- Cu₂Pt₂AsPS₄ (space group Cm): r2SCAN shortest Cu–neighbor distance in the first coordination shell 2.230 Å, maximum first-shell bond length around copper 2.295 Å
- SrMgHfPt2 (space group I-4m2): r2SCAN mean atomic volume 22.5 Å3/atom
- GaInLi₂S₃Se (space group P1): r2SCAN+D3(BJ)-ATM (remark: doubtful: it includes the strain energy of another functional's geometry) formation energy from the elements -1.18 eV per atom
- CuSi₂P₃ (space group Imm2): PET-OMAD-S (machine-learned potential) lowest q = 0 optical phonon frequency ν_opt (minus sign if imaginary) 102.8 cm⁻¹, κ_l,avg (300 K) 23.61 W/m-K, isotopically pure lattice thermal conductivity κ_pure at room temperature, averaged over x, y and z 23.93 W/m-K